{"compound": "Pd2AgSb", "space_group": "Fm-3m", "method": "DFT (PBEsol)", "remark": "without LO-TO splitting", "maximum zone-center phonon frequency (no LO-TO splitting) [cm-1]": 159}
{"compound": "LiZrPtGa", "space_group": "F-43m", "system": "biaxially strained by +4.5% in the (001) plane, cell otherwise fixed", "method": "DFT (PBEsol)", "remark": "without LO-TO splitting", "maximum zone-center phonon frequency (no LO-TO splitting) [cm-1]": 351}
{"compound": "Ca2VN3", "space_group": "C2/c", "system": "at the lattice parameters of Ca2NbN3", "method": "DFT (r2SCAN)", "remark": "without LO-TO splitting", "maximum zone-center phonon frequency (no LO-TO splitting) [cm-1]": 743}
{"compound": "Rb2CaMgBi2", "space_group": "P-4m2", "method": "r²SCAN+D3(BJ)", "remark": "without LO-TO splitting", "maximum zone-center phonon frequency (no LO-TO splitting) [cm-1]": 211}